Task: estimate the r2SCAN meta-GGA result for a Zn atom (bonded to 4 O; 3.79 Å from the defect) at an O vacancy holding one H (charge +1; as H on metal; the missing O was bonded to 2 Ga and 1 Zn; nearest metals Ga at 1.8 Å, Zn at 1.8 Å, Ga at 2.9 Å, Zn at 3.8 Å and Ga at 3.9 Å) in InGaZnO<sub>4</sub> (amorphous) (remark: such values missed their lab check; a learned potential made the glass).
Answer: ⁶⁷Zn quadrupolar coupling constant C_Q -30.1 MHz and electric field gradient asymmetry parameter 0.79

Q: What does scalar-relativistic PBE0 give for the S + Ca system (two neutral atoms in free space) (classical trajectories on the repulsive branch of the lowest potential curve found, at the stated c.m. energy) (remark: not checked against measurements)?
A: The momentum-transfer cross section at 100 eV is 3.38 Å², the momentum-transfer cross section at 300 eV is 1.96 Å², the momentum-transfer cross section at 1000 eV is 0.865 Å² and the momentum-transfer cross section at 3000 eV is 0.376 Å².